{"formula": "CoZrSi", "sg": "Pnma, #62", "case": "under biaxial strain of -1.5% in the (100) plane", "xc": "PET-OMAD-S (machine-learned potential)", "strain energy E_s [meV atom⁻¹]": 6.769, "avg. in-plane stress (+ = tension) [GPa]": -4.860}
{"formula": "ordered In0.4Al0.6P", "sg": "R3m, #160", "case": "under biaxial strain of +1.5% in the (10-10) plane", "xc": "SevenNet-l3i5+D3(BJ) (machine-learned potential)", "strain energy E_s [meV atom⁻¹]": 4.293, "avg. in-plane stress (+ = tension) [GPa]": 2.062}
{"formula": "Ti2ZrPb3O9", "sg": "Pm, #6", "case": "uniaxially strained by +1.6% along [001]", "xc": "PET-MAD-S 1.6 (machine-learned potential)", "strain energy E_s [meV atom⁻¹]": 1.425, "uniaxial stress (tension positive) [GPa]": 1.959}
{"formula": "CoPSe", "sg": "P21/c, #14", "case": "under biaxial strain of +2.4% in the (100) plane", "xc": "DFT (PBEsol)", "remark": "doubtful: two programs disagree under PBEsol", "strain energy E_s [meV atom⁻¹]": 18.43}
{"formula": "Ta2O5", "sg": "Pmmn, #59", "case": "uniaxially strained by +1% along [100]", "xc": "DFT (PBEsol)", "strain energy E_s [meV atom⁻¹]": 1.010, "uniaxial stress (tension positive) [GPa]": 2.615}
{"formula": "wurtzite ZnTe", "sg": "P63mc", "case": "+1.5% biaxial strain in the (11-20) plane", "xc": "Stillinger-Weber (force field)", "strain energy E_s [meV atom⁻¹]": 3.200, "avg. in-plane stress (+ = tension) [GPa]": 1.219}
{"formula": "IrCoV2Si2", "sg": "P-4m2, #115", "case": "uniaxially strained by +1% along [110]", "xc": "DFT (PBEsol)", "strain energy E_s [meV atom⁻¹]": 0.861, "uniaxial stress (tension positive) [GPa]": 1.975}
{"formula": "CrMo2NbN2", "sg": "P4mm, #99", "case": "biaxially strained by +3% in the (001) plane, cell otherwise fixed", "xc": "SevenNet-0 (machine-learned potential)", "strain energy E_s [meV atom⁻¹]": 38.97, "avg. in-plane stress (+ = tension) [GPa]": 15.88}
{"formula": "AgC2N3", "sg": "Cmcm, #63", "case": "uniaxially strained by -1% along [001]", "xc": "DFT (PBEsol)", "strain energy E_s [meV atom⁻¹]": 0.238, "uniaxial stress (tension positive) [GPa]": -0.533}
{"formula": "Ni5Zn", "sg": "Cmmm, #65", "case": "uniaxially strained by +3% along [100]", "xc": "PET-OMat-S (machine-learned potential)", "strain energy E_s [meV atom⁻¹]": 4.191, "uniaxial stress (tension positive) [GPa]": 4.181}
{"formula": "Pt2SnSSe5", "sg": "P3m1, #156", "case": "under biaxial strain of -1.2% in the (0001) plane", "xc": "r2SCAN+D3(BJ)", "strain energy E_s [meV atom⁻¹]": 3.385, "avg. in-plane stress (+ = tension) [GPa]": -2.049}
{"formula": "TaLaSrBaO6", "sg": "Cm, #8", "case": "uniaxially strained by -1.5% along [001]", "xc": "DFT (PBEsol)", "strain energy E_s [meV atom⁻¹]": 1.902, "uniaxial stress (tension positive) [GPa]": -2.529}
{"formula": "Ag2GeS3", "sg": "Cc", "case": "+1.5% biaxial strain in the (001) plane", "xc": "DFT (PBEsol)", "strain energy E_s [meV atom⁻¹]": 2.712, "avg. in-plane stress (+ = tension) [GPa]": 1.440}
{"formula": "stannite-type SnHgCu2Te4", "case": "biaxially strained by +3% in the (100) plane, cell otherwise fixed", "xc": "PET-MAD-S 1.6+D3(BJ) (machine-learned potential)", "strain energy E_s [meV atom⁻¹]": 16.23, "avg. in-plane stress (+ = tension) [GPa]": 2.747}
{"formula": "ScTe2", "sg": "Immm, #71", "case": "uniaxially strained by +0.5% along [010]", "xc": "DFT (PBEsol)", "remark": "doubtful", "strain energy E_s [meV atom⁻¹]": 0.226}
{"formula": "ordered Hg0.25Zn0.75S0.25Te0.75", "sg": "R3m, #160", "case": "biaxially strained by +1.5% in the (0001) plane, cell otherwise fixed", "xc": "DFT (PBEsol)", "strain energy E_s [meV atom⁻¹]": 3.883, "avg. in-plane stress (+ = tension) [GPa]": 1.592}
{"formula": "Rh8Ru", "sg": "I4/mmm, #139", "case": "under biaxial strain of +2% in the (001) plane", "xc": "PET-OMAD-S (machine-learned potential)", "strain energy E_s [meV atom⁻¹]": 16.86, "avg. in-plane stress (+ = tension) [GPa]": 9.828}
{"formula": "ordered W0.75Mo0.25Si2", "sg": "Cmmm, #65", "case": "under biaxial strain of +3.6% in the (010) plane", "xc": "PET-MAD-S 1.6 (machine-learned potential)", "strain energy E_s [meV atom⁻¹]": 45.94, "avg. in-plane stress (+ = tension) [GPa]": 14.42}
{"formula": "ZnSe", "sg": "P42/mnm, #136", "case": "under biaxial strain of +1.5% in the (100) plane", "xc": "Stillinger-Weber (force field)", "strain energy E_s [meV atom⁻¹]": 3.548, "avg. in-plane stress (+ = tension) [GPa]": 1.511}
{"formula": "Cu2BaSiSe4", "sg": "I222, #23", "case": "uniaxially strained by +0.8% along [100]", "xc": "r2SCAN meta-GGA", "strain energy E_s [meV atom⁻¹]": 0.328, "uniaxial stress (tension positive) [GPa]": 0.548}
{"formula": "vacancy-ordered double perovskite PtCs2Cl6", "sg": "Fm-3m, #225", "case": "+1.6% strain along [110], no Poisson relaxation", "xc": "vdW-DF3-opt1", "strain energy E_s [meV atom⁻¹]": 0.396, "uniaxial stress (tension positive) [GPa]": 0.446}
{"formula": "HfTe5", "sg": "Cmcm", "case": "-3% uniaxial strain along [100]", "xc": "SCAN+rVV10", "strain energy E_s [meV atom⁻¹]": 6.400, "uniaxial stress (tension positive) [GPa]": -2.338}
{"formula": "ordered Hf1.5Ti0.5Pt3", "sg": "Amm2, #38", "case": "under biaxial strain of +1% in the (001) plane", "xc": "PET-OMat-S (machine-learned potential)", "strain energy E_s [meV atom⁻¹]": 3.493, "avg. in-plane stress (+ = tension) [GPa]": 3.171}
{"formula": "InScNa2Cl6", "sg": "R3, #146", "case": "+2.25% strain along [1-100], no Poisson relaxation", "xc": "DFT (PBEsol)", "strain energy E_s [meV atom⁻¹]": 0.920, "uniaxial stress (tension positive) [GPa]": 0.707}